tetragonal PbSi4C5 (I-4, No. 82) | v2-sregTM | CBM effective mass: 0.35 m_0
trigonal WMo2S5Te (P3m1, No. 156) | GFN1-xTB (tight binding) (remark: doubtful: it relaxed to a cell whose proportions differ from the given one's by over 8%) | CBM effective mass: 0.98 m_0
rhombohedral Sc2InBN4 (R3m, No. 160) | PBEsol | CBM effective mass: 0.36 m_0
hexagonal CsAgS (P-6m2, No. 187) | PBEsol | CBM effective mass: 0.10 m_0